Calculated properties

Within PBEsol ΔSCF on r2SCAN+rVV10 geometries, a surface W atom (bonded to 10 W, and to N of the adsorbate; level with the adsorbate-free surface's top heavy atom; one of 3 alike) beside the adsorbed product of the step NMe2* → NMe* + CH3* (earlier: NMe2 is adsorbed alone) on bare W(110) slab (at a coverage of 0.88/nm²) (remark: its lab check passed, but had no case like this; the product may have lower forms) is found to have a core-level W 4f7/2 binding energy (from the Fermi level, calibrated to one measured line) of 31.34 eV and a core-level W 4f7/2 binding-energy shift (relative to the substrate's own line) of -0.06 eV.